DFT results

corundum (Al2O3), C_O, in the q = +2 charge state by r2SCAN meta-GGA (remark: such values missed their lab check, which had only other elements) => initial-state Al 2p binding-energy shift from the perfect crystal (one atom 1.9 Å from the defect's centre) 0.25 eV, initial-state Al 2p binding-energy shift from the perfect crystal (mean over 2 atoms 2.0 Å from the defect's centre) 0.91 eV, initial-state Al 2p binding-energy shift from the perfect crystal (one atom 2.6 Å from the defect's centre) 0.89 eV, initial-state Al 2p binding-energy shift from the perfect crystal (one atom 3.0 Å from the defect's centre) 1.07 eV